At the r²SCAN+SOC level, neutral V$_{P}$ in CaPt$_7$Sb$_2$P$_2$ (space group I4/mmm) (supercell size: 24 atoms, reference: pure elements) (remark: doubtful: it includes the strain energy of another functional's geometry) shows a defect formation enthalpy ΔH$_f$ of 3.12 eV. According to PET-MAD-S 1.6 (machine-learned potential), neutral B$_{i}$ in HfTiMo$_2$N$_2$ (space group Pm) (supercell size: 24 atoms, reference: pure elements) has a defect formation enthalpy ΔH$_f$ of 0.16 eV. At the PET-OMat-S (machine-learned potential) level, neutral V$_{N}$ (site 4 of 4) in Ga$_3$Al$_3$N$_4$As$_2$ (space group P3m1) (supercell size: 36 atoms, reference: pure elements) shows a defect formation enthalpy ΔH$_f$ of 2.65 eV. According to r²SCAN+rVV10, neutral Sn$_{i}$ in 2H-SnS$_2$ (S-rich environment, 27 atoms per supercell) (remark: doubtful: it includes the strain energy of another functional's geometry) has a defect formation enthalpy ΔH$_f$ of 3.49 eV. According to MS-B86bl, neutral Cd$_{Zn}$ (site 1 of 4) in Cd$_3$Zn$_4$O$_7$ (space group Cm) (supercell size: 28 atoms, reference: pure elements) (remark: doubtful: it includes the strain energy of another functional's geometry) has a defect formation enthalpy ΔH$_f$ of 1.20 eV. According to DFT-r2SCAN, a neutral Ir vacancy in IrGe4 (space group C2/c) (30-atom cell, Ir-rich) (remark: doubtful: the cells may differ in a second way, such as a distortion that only some of them made, so their differences needn't come from the stated change) has a defect formation enthalpy ΔH$_f$ of 2.18 eV. At the DFT-PBEsol level, neutral V$_{Al}$ (next to 6 Al, 3 Mo and 3 Nb) in Nb$_2$MoAlC$_2$ (space group P3m1) (supercell size: 48 atoms, reference: pure elements) (remark: doubtful) shows a defect formation enthalpy ΔH$_f$ of 2.30 eV. According to r²SCAN+D3(BJ), a neutral O vacancy (4-fold site) in Ba2BiNbO6 (space group I4/m) (40-atom cell, from the pure elements) has a defect formation enthalpy ΔH$_f$ of 4.29 eV. According to DFT-PBEsol, a neutral P vacancy (site 1 of 5) in InGa5P5As (space group Cm) (36-atom cell, from the pure elements) has a defect formation enthalpy ΔH$_f$ of 1.65 eV. At the DFT-HSE06 level, a neutral Ti-on-Mo antisite (site 4 of 4) in TiMo7 (space group P4/mmm) (32-atom cell, Mo-rich) (remark: doubtful: it includes the strain energy of another functional's geometry) shows a defect formation enthalpy ΔH$_f$ of 0.42 eV. At the DFT-r2SCAN level, neutral V$_{Sb}$ (site 2 of 5) in Ga$_6$PSb$_5$ (space group P3m1) (supercell size: 36 atoms, reference: pure elements) shows a defect formation enthalpy ΔH$_f$ of 3.09 eV. At the DFT-HSE06 level, a neutral I vacancy (site 2 of 4) in a sheet of ZrTiI4 (36-atom cell, from the pure elements) shows a defect formation enthalpy ΔH$_f$ of 1.75 eV. According to HSE06+D3(BJ), neutral V$_{Se}$ (site 2 of 5) in Hf$_4$S$_2$Se$_5$Te (space group Pm) (supercell size: 48 atoms, reference: pure elements) (remark: doubtful: it includes the strain energy of another functional's geometry) has a defect formation enthalpy ΔH$_f$ of 4.41 eV. According to DFT (LDA), neutral Se$_{Pd}$ (site 2 of 2) in PtPd$_3$Se$_8$ (space group C2/m) (supercell size: 36 atoms, reference: pure elements) (remark: doubtful: it includes the strain energy of another functional's geometry) has a defect formation enthalpy ΔH$_f$ of 1.09 eV. According to r²SCAN+rVV10, a neutral Al vacancy in AlB3N4 (space group P-43m) (64-atom cell, from the pure elements) (remark: doubtful: it includes the strain energy of another functional's geometry) has a defect formation enthalpy ΔH$_f$ of 6.56 eV. According to DFT-PBEsol, neutral H$_{i}$ in TiWMn$_4$ (space group F$\bar{4}$3m) (supercell size: 24 atoms, reference: pure elements) has a defect formation enthalpy ΔH$_f$ of 0.15 eV. According to DFT-HSE06, neutral Mn$_{Ni}$ (next to 4 Fe, 4 Mn, 2 Ni and 2 Pd) in Mn$_2$Fe$_4$PdNi$_5$ (space group P2/m) (supercell size: 24 atoms, reference: pure elements) (remark: doubtful: it includes the strain energy of another functional's geometry) has a defect formation enthalpy ΔH$_f$ of 1.54 eV. According to DFT-HSE06, a neutral H vacancy (14-fold site) in Sr7H12Br2 (space group P-6) (63-atom cell, from the pure elements) has a defect formation enthalpy ΔH$_f$ of 1.20 eV. According to MACE-MPA-0 (machine-learned potential), neutral Sr$_{Ca}$ in SrCaNI (space group R3m) (supercell size: 28 atoms, reference: pure elements) has a defect formation enthalpy ΔH$_f$ of 0.14 eV. According to vdW-DF3-opt2, a neutral Zn vacancy in Rb2ZnGe (space group Cmcm) (32-atom cell, from the pure elements) (remark: doubtful: it includes the strain energy of another functional's geometry) has a defect formation enthalpy ΔH$_f$ of 1.51 eV. According to r²SCAN+SOC, neutral V$_{Si}$ in SrMgPt$_2$Si$_2$ (space group P$\bar{3}$m1) (supercell size: 54 atoms, reference: pure elements) (remark: doubtful: it includes the strain energy of another functional's geometry) has a defect formation enthalpy ΔH$_f$ of 1.56 eV. At the DFT-r2SCAN level, neutral H$_{i}$ in Rb$_2$KNbO$_4$ (space group I$\bar{4}$2m) (supercell size: 32 atoms, reference: pure elements) shows a defect formation enthalpy ΔH$_f$ of 1.47 eV. At the vdW-DF2 level, neutral V$_{Cd}$ in TlCdF$_2$Cl (space group P4mm) (supercell size: 30 atoms, reference: pure elements) (remark: doubtful: it includes the strain energy of another functional's geometry) shows a defect formation enthalpy ΔH$_f$ of 4.40 eV. At the DFT-PBEsol level, neutral V$_{Ti}$ (next to 3 C, 1 N and 2 O) in Ti$_8$C$_4$NO$_3$ (space group R$\bar{3}$m) (supercell size: 32 atoms, reference: pure elements) shows a defect formation enthalpy ΔH$_f$ of 4.50 eV. At the OFR2 level, neutral Y$_{Sn}$ in YAlSn$_2$ (space group P4/mmm) (supercell size: 32 atoms, reference: pure elements) (remark: doubtful: it includes the strain energy of another functional's geometry) shows a defect formation enthalpy ΔH$_f$ of -0.35 eV. According to PET-MAD-S 1.6 (machine-learned potential), neutral V$_{N}$ (site 2 of 4) in Zr$_8$CN$_7$ (space group P4/mmm) (supercell size: 32 atoms, reference: pure elements) has a defect formation enthalpy ΔH$_f$ of 3.16 eV. According to DFT-PBEsol, a neutral Mg vacancy in MgAl2Se4 (space group P-42m) (28-atom cell, from the pure elements) has a defect formation enthalpy ΔH$_f$ of 3.68 eV. At the vdW-DF2 level, a neutral W-on-Te antisite in W2Se3Te (space group P-6m2) (48-atom cell, from the pure elements) (remark: doubtful: it includes the strain energy of another functional's geometry) shows a defect formation enthalpy ΔH$_f$ of 2.89 eV. At the r²SCAN+SOC level, neutral V$_{Cu}$ in ZrIr$_2$Cu (space group P4/mmm) (supercell size: 32 atoms, reference: pure elements) shows a defect formation enthalpy ΔH$_f$ of 1.89 eV. According to MACE-MPA-0 (machine-learned potential), neutral V$_{In}$ in InHS (space group P$\bar{1}$) (supercell size: 24 atoms, reference: pure elements) (remark: doubtful: it includes the strain energy of another functional's geometry) has a defect formation enthalpy ΔH$_f$ of 1.88 eV. According to r²SCAN+SOC, a neutral Pb vacancy (site 1 of 4) in Pb7S2Se2Te3 (space group C2/m) (42-atom cell, from the pure elements) (remark: doubtful: it includes the strain energy of another functional's geometry) has a defect formation enthalpy ΔH$_f$ of 1.97 eV. At the DFT (LDA) level, neutral Y$_{i}$ in Y$_6$SbTe$_3$S$_2$ (space group C2/m) (supercell size: 36 atoms, reference: pure elements) (remark: doubtful: it includes the strain energy of another functional's geometry) shows a defect formation enthalpy ΔH$_f$ of 2.77 eV.